formula, symmetry, functional, remark, ΔE_f [eV per atom]
Zr2AuGa, P4/mmm, HSE06 hybrid DFT, doubtful: it includes the strain energy of another functional's geometry, -0.55